Computed values

Formula, Space group, System, Method, Remark, Result
"hydroxylated hexagonal La2O3(0001), with 10.0 OH per nm²", -, "N atom (in C6H17N2OZr; bonded to 2 C and Zr; one of 2 alike) of the adsorbed product of the step O-Zr(NEtMe)3* + H2O → O-Zr(NEtMe)2(OH)* + HNEtMe (earlier: Zr(NEtMe)4 binds at O-H and loses NEtMe as HNEtMe), coverage 0.83 per nm²", r²SCAN+rVV10, "one of several forms of this termination; the surface is metastable, as it has a lower form; the product may have lower forms", N–C bond length 1.45 angstrom; N–Zr bond length 2.11 angstrom; z coordinate relative to the highest non-hydrogen atom of the slab without adsorbate 2.9 angstrom
the gas-phase reaction WF6 + Si(OH)3(Si(OH)3) → W(Si(OH)3)F5 + SiF(OH)3, -, "second reactant: a molecular model of an oxygen vacancy, which is an Si-Si bond; surface modeled: silica", PBE0-D3(BJ) on a saddle from the learned potential OrbMol-v2, not checked against measurements; DFT didn't confirm this saddle, relative electronic energy ΔE of the singlet TS (separated reactants as zero) 119.5 kJ/mol
H-terminated Si(100)-(2×1) (one H per dimer atom), -, "N atom (in a molecule with no bond to the surface; bonded to 2 C and Ta; N-C 1.45 Å, N-Ta 1.98 Å) of intact adsorbed Ta(NMe2)5, adsorbate coverage of 0.85 per nm²", r²SCAN+rVV10, -, z coordinate relative to the highest non-hydrogen atom of the slab without adsorbate 6.5 angstrom
beta-Ga2O3, C2/m, "Cl on O's site next to S on O's site, charge +1, on the O site with 3 Ga at 1.84 to 1.94 Å", r²SCAN, -, "atoms-in-molecules (AIM) charge of one gallium atom 1.8 Å from the defect's center 1.86 e; atoms-in-molecules (AIM) charge of one oxygen atom 2.4 Å from the defect's center -1.30 e; atoms-in-molecules (AIM) charge of one oxygen atom 2.5 Å from the defect's center -1.29 e; Bader charge of one Ga atom 2.6 Å from the defect center (lower value of the 2 types at that distance) 1.78 e; partial charge q from Bader analysis of one Ga atom 2.6 Å away from the defect center, the higher in signed value of 2 types there 1.91 e; average Bader charge of 2 O atoms 2.8 Å from the defect center -1.28 e"
amorphous In-Zn oxide (In:Zn = 1:2), -, O atom (of those within 4 Å) whose 1s level changes most at an O vacancy holding two H (charge 0), HSE06 ΔSCF on r²SCAN geometries, not checked against measurements; a learned potential made the glass; some sites include a lasting rearrangement of the glass, "average O 1s chemical shift from the mean oxygen binding energy in the defect-free film (8 sites) -0.13 eV; O 1s binding energy minus its mean over O atoms in the defect-free film, lowest of 8 sites -0.67 eV; Eb(O 1s, highest of 8 sites) − Eb(O 1s, defect-free film mean) 0.64 eV; intersite spread in the chemical shift of the O 1s photoelectron binding energy (1σ, 8 sites) 0.46 eV; ΔEB(O 1s) averaged over the 3 sites with a first coordination shell of 2 In and 1 Zn, measured from the mean O value in the film without defects -0.13 eV; ΔEB(O 1s) averaged over the 3 sites with a first coordination shell of 2 In and 2 Zn, measured from the mean O value in the film without defects -0.04 eV"
zero-bias junction of FE Hf0.5Zr0.5O2(001) (Pca2_1) with O-terminated IrO2(100) on both sides, -, "8 cation planes thick, ordered alloy, rutile IrO2 strained to fit the film, abrupt single-domain model, polarization counted from cubic fluorite, with 1/2 O added and 1/2 H added for each outermost cation at its top interface, polarized away from the top interface, at the interface that the polarization points away from", r²SCAN+rVV10, not checked against measurements; the film reconstructed here, interplanar distance from the film's interfacial cation layer to the nearest electrode plane 2.17 angstrom; Δz_buckling (first electrode layer) 0.33 angstrom; areal charge density σ of the nearer electrode half from Bader analysis 0.29 e/nm²; mean H Bader charge (outermost H sites of the film) 0.65 e; mean O Bader charge (outermost O sites of the film) -1.05 e; greatest out-of-plane protrusion of the film's H atoms past its interfacial cation layer 2.05 angstrom
trigonal V2N, P-31m, "Mo solute, rich limits from the elemental reference phases or the onset of spontaneous vacancy formation, neglecting secondary compound phases", PBEsol on r²SCAN geometries, the same calculation in r2SCAN missed its lab check; this route is in doubt, "activation energy for V-vacancy-mediated diffusion at equilibrium under V-rich conditions, referenced to the most stable site 5.51 eV; equilibrium activation energy Q for diffusion via V vacancies in the N-rich limit, measured from its lowest-energy site 3.82 eV"
"amorphous mixed oxide of indium, gallium and zinc in the atomic proportions 3:2:1", -, "O atom (bonded to 3 In and 1 Ga at 1.83 to 2.29 Å), non-defective cell, melt-quench realization 3", LAK on r²SCAN geometries, such values missed their lab check; a learned potential made the glass, ¹⁷O quadrupole coupling constant (C_Q) -3.35 MHz
reaction HfCp2NCl* → HfCp2Cl* + N* on Hf/N-terminated HfN(100), -, -, rev-vdW-DF2, this method puts whole depositions too far uphill, "reaction energy relative to isolated adsorbed species, without coadsorbate interactions 1.75 eV"
amorphous In-Ga oxide (In:Ga = 3:1), -, "In atom (neighbours O at 2.07, 2.11, 2.12 and 2.14 Å; H at 1.88 Å; nearest metal Ga at 3.04 Å; 1.88 Å from the defect) at an O vacancy holding one H (charge +1; as H on metal; the missing O was bonded to 4 In; nearest metals In at 2.0 Å, In at 2.2 Å, In at 2.4 Å, In at 2.6 Å and In at 3.3 Å)", r²SCAN ΔSCF, "not checked against measurements; a learned potential made the glass; without the cell's charged background, about 0.2 eV higher per unit of positive charge", ΔEB(In 3d) with respect to the pristine-film In average 0.08 eV
GaN, -, "Fe substituting for Ga adjacent to As substituting for N, charge 0, spin 5/2, about C3v symmetry, nucleus: As with 3 Ga at 2.27 Å and 1 Fe at 2.30 Å, part of the defect, 2.3 Å from the atom with the most spin", PBEsol on HSE06 geometries, the isotropic part lacks core polarization; in a test radical the isotropic part was over 25% off the all-electron value, ⁷⁵As isotropic hyperfine coupling constant a_iso 68.9 MHz; ⁷⁵As anisotropic hyperfine constant b (A∥ = a + 2b) 7.82 MHz
gaseous NEt3, -, name: triethylamine, binary-encounter-Bethe (BEB) theory on G0W0 levels//ωB97X-D3(BJ), not checked against measurements, total electron-impact ionization cross section at 70 eV 20.5 Å²; total electron-impact ionization cross section at 100 eV 19.9 Å²; total electron-impact ionization cross section at 200 eV 15.7 Å²; total electron-impact ionization cross section at 500 eV 9.13 Å²; total electron-impact ionization cross section at 1000 eV 5.52 Å²